Computed values

At the r2SCAN+rVV10//rev-vdW-DF2 level, the reaction HCl* + O* → OH* + Cl* on Ir(111) (remark: not checked against measurements) shows a ΔE of reaction with adsorbates at infinite separation of -1.06 eV.

At the rev-vdW-DF2 level, the dissociation step cyclo[C(CH3)(SiCl)CHCHCHCH]_ads → CpMe_ads + SiCl_ads on the PtSi(011) slab terminated by Si (bulk cell axes b < a < c) (remark: not checked against measurements; the surface itself rearranges) shows a ΔE of reaction with adsorbates at infinite separation of 0.03 eV.

At the optB88-vdW//rev-vdW-DF2 level, *IrF6 + *AlI3 → *IrF5 + *AlFI3 on the mixed Al/Ir-terminated IrAl(110) surface (remark: this method puts whole depositions too far uphill; the surface itself rearranges; a bond is so stretched that an adsorbate may be little more than its pieces) shows a ΔE of reaction with adsorbates at infinite separation of -2.82 eV.

At the rev-vdW-DF2 level, the reaction CH3N* → CH3* + N* on Mo(111) (remark: not checked against measurements) shows a ΔE of reaction with adsorbates at infinite separation of -0.64 eV.

According to optB88-vdW//rev-vdW-DF2, cyclo[C(CH2CH3)(SiI)CHCHCHCH]* decomposition to (EtCp)* and SiI* over Ni-terminated δ-Ni2Si(100) (indexed with b < a < c) (remark: not checked against measurements; a bond is so stretched that an adsorbate may be little more than its pieces) has a ΔE of reaction with adsorbates at infinite separation of -0.45 eV.

At the HSE06-D3(BJ)//r2SCAN+rVV10 level, the reaction O-H* + O-Si(nPr)Cl2* → (O)2Si(nPr)Cl* + HCl (later ligand exchange; following O-H* + Si(nPr)Cl3 → O-Si(nPr)Cl2* + HCl; the grafted Si is bonded to one O of the surface) on amorphous SiO2 with 4.1 OH groups per square nanometer (slab model with a 1.45 nm² lateral cell) (remark: not checked against measurements; one patch of a glass that a learned potential made) shows a reaction energy including product desorption of 0.67 eV, a surface reaction energy excluding product desorption of 0.35 eV and an energy required to desorb the gaseous product of 0.32 eV.

According to rev-vdW-DF2, the reaction hfac* → CHC(CF3)O* + CF3CO* on Ru(0001) (hfac: hexafluoroacetylacetonate) (remark: not checked against measurements) has a ΔE of reaction with adsorbates at infinite separation of 0.08 eV.

According to rev-vdW-DF2//r2SCAN+rVV10, the reaction PhCOOH → C7H5O2* + H* (by O-H scission; PhCOOH = benzoic acid) on amorphous HfO2 surface bearing 6.7 OH groups per nm² (1.19 nm² of surface per supercell) (remark: not checked against measurements; one patch of a glass that a learned potential made; other bonds change too) has an energy of the adsorbed products relative to the separated reactants of -1.38 eV.

At the optB88-vdW//rev-vdW-DF2 level, the surface reaction MoOCl4(ads) + SiH3(ads) → MoOCl3(ads) + SiH3Cl(ads) on Si-terminated Mo5Si3(110) (remark: this method puts whole depositions too far uphill; a bond is so stretched that an adsorbate may be little more than its pieces) shows a ΔE of reaction with adsorbates at infinite separation of -0.28 eV.

At the r2SCAN+rVV10//rev-vdW-DF2 level, CH3C(C)CH dissociation into CH3CC and CH on the Al-terminated (110) surface of γ-TiAl (remark: not checked against measurements; the slab's lower magnetic state isn't used) shows a ΔE of reaction with adsorbates at infinite separation of -0.48 eV.

According to optB88-vdW//r2SCAN+rVV10, the reaction [C5H4N]* + HfI4 → I* + [C5H4N]HfI3* at a full inhibitor layer of pyridine (bound by pyridine → C5H4N* + ½ H2; 4.7 per nm²) on clean copper (111) surface (1.48 nm² of surface per supercell) (remark: not checked against measurements; a surface atom is drawn up, over an unknown barrier) has an energy of the adsorbed products relative to the separated reactants of 0.69 eV.

At the RPBE//rev-vdW-DF2 level, SiBr3N(CH3)2* dissociation into SiBr2N(CH3)2* and Br* on the Si-terminated C49-TiSi2(021) surface (a < c < b) (remark: not checked against measurements) shows a ΔE of reaction with adsorbates at infinite separation of -0.75 eV.